FeRuSi8 (Cmmm) by HSE => calculated bandgap 0.00 eV